At the DD-RSH-CAM level, an Arᵢ center in Zn₄SeS₃ [P-43m] (an ordered alloy) shows a d_min(Ar–Zn), q = +2 of 2.65 angstrom and a d_min(Ar–Zn), q = 0 of 2.43 angstrom.